DFT results

Compound  Symmetry  System  Theory  Remark  Result  expt.
Cs2Fe2O3Se  R32  -  r²SCAN  -  maximum on-site magnetic moment 3.38 Bohr magnetons; magnetisation μ_0M 0.00 T; lowest energy among non-FM spin configurations, referenced to FM -565 meV per magnetic atom  -
tetragonal NaLiBa₂H₆  P4/mmm  -  r²SCAN  -  theoretical density 3.68 g/cm3; E_compound − E_competing phases 19 meV per atom; cohesive energy 2.62 eV/atom  -
tetragonal Rb₂AuSn  I4̄2m  -  r²SCAN  -  average volume per atom 46.4 Å3/atom  -
tetragonal SrEu₂Ti₂O₇  I4/mmm  -  GGA-PBE  -  theoretical density 6.39 g/cm3; E_compound − E_competing phases -7 meV per atom; cohesive energy 6.27 eV/atom; density of states at the Fermi level 0.60 per eV per atom  -
rhombohedral Cu₂ZnMn₃O₈  R3̄m  -  r2SCAN+rVV10  -  formation energy -1.70 eV/atom  -
SnCl2  Cm  -  r2SCAN+rVV10  -  E_compound − E_competing phases 16 meV per atom; cohesive energy 3.23 eV/atom  SnCl2 (Pnma): cohesive energy = 870.6 kJ/mol (standard enthalpy of atomisation at 298 K)
Mg3W2Cl12  P-31m  -  r2SCAN+U  -  total magnetic moment per atom 0.00 μ_B/atom  -
monoclinic SrPdCl₆  C2/c  -  r2SCAN+rVV10  -  total magnetic moment per atom 0.00 μ_B/atom  -
rhombohedral Th₃Ni₂S₂  R3̄m  nonmagnetic calculation  r²SCAN  -  theoretical density 9.61 g/cm3; cohesive energy 6.03 eV/atom; density of states at the Fermi level 0.945 per eV per atom  -
rhombohedral Ba₂FeIrO₆  R3̄m  -  r²SCAN  -  maximum on-site magnetic moment 3.80 Bohr magnetons; magnetisation μ_0M 0.43 T; magnitude of the spin polarisation P at the Fermi energy 100 %; lowest energy among non-FM spin configurations, referenced to FM 24 meV per magnetic atom  -
monoclinic LaSBr (lanthanum sulfide bromide)  P2₁/c  -  r2SCAN+D4  -  average volume per atom 29.7 Å3/atom  -
Heusler LiPd₂Ge  Fm3̄m  -  r²SCAN  -  average volume per atom 13.7 Å3/atom  -
monoclinic K₄Cu₂Fe₄O₉  C2  -  r²SCAN  -  formation energy -1.55 eV/atom  -
KOs2O5(OH)  Cc  -  r2SCAN+rVV10  -  calculated band gap 0.32 eV  -
orthorhombic Li₂Mn₂(SO₄)₃  Fmm2  element: Li  r2SCAN+U  -  mean binding energy of the Li 4.80 eV per atom; mean voltage for removing all the Li 4.80 V; swelling with the Li, against the emptied crystal 6.7 %; mean voltage of taking out all its Li 4.80 V  -
Tl3CrBr4Cl  C2/c  -  r2SCAN+U+rVV10  -  theoretical density 6.29 g/cm3; E_compound − E_competing phases 39 meV per atom  -
orthorhombic Sr₄Ni₃O₉  Imm2  -  r²SCAN  -  average volume per atom 12.6 Å3/atom  -
orthorhombic Cs₂Mo₃AsS₂  Amm2  -  GGA-PBEsol  -  average volume per atom 25.6 Å3/atom  -
hexagonal ZrNiAs  P6̄2m  -  r²SCAN  -  average volume per atom 15.5 Å3/atom  -
NbOCl2  P21/c  gap: HSE06, wavelength: 589, thickness: 500  r2SCAN+rVV10 with independent particles and HSE06's gap, where absorption reaches 1 per μm  by direct transitions alone, 0.27 eV above the indirect gap  threshold energy hν for an absorption coefficient of 1 per micron 2.01 eV  -
triclinic Li₂Sr₂BeO₄  P1̄  -  r²SCAN  -  total magnetic moment per atom 0.00 μ_B/atom  -
rhombohedral SnP₂Se₆  R3  -  r²SCAN  -  ε_∞ (r2SCAN) 8.24  -
monoclinic NaLiSiO₃  Cc  -  HSE06  -  calculated lowest direct bandgap 6.58 eV  -
rhombohedral CdHfBr₆  R3̄  -  HSE06+D3  -  calculated lowest direct bandgap 3.45 eV; theoretical density 5.64 g/cm3  -